Computed values

* amorphous InGaZnO4 (cooled at 3 K/ps), Ga atom (with a share of the trapped electrons; neighbours O at 1.88 and 1.88 Å; nearest metal Zn at 2.49 Å; 1.68 Å from the defect) at an O vacancy (charge 0; the missing O was bonded to 1 In, 1 Ga and 2 Zn; nearest metals Ga at 1.7 Å, Zn at 1.7 Å, In at 2.6 Å, Zn at 2.8 Å and Ga at 3.7 Å): HSE06 ΔSCF on r2SCAN geometries (remark: not checked against measurements; a learned potential made the glass) Ga 2p XPS binding energy shift vs. the mean over Ga atoms in the defect-free film 0.02 eV